With DFT (r2SCAN), we obtain for an extra Ir atom in organosilicate glass (SiCOH) with one methyl group to each Si (charge -1, mean over cells' lowest sites) (remark: this method missed its lab check; the glass is a bond-switching model) a distance between Ir and the closest atom of 1.54 angstrom.
Calculations on a single interstitial Ir atom in a-GeSe (charge 0, mean over cells' lowest sites) with DFT (r2SCAN) (remark: this method missed its lab check; a learned potential made the glass; charge or spin leaves the guest in some cells; an electronic state is unsure) yield a distance between Ir and the closest atom of 2.38 angstrom.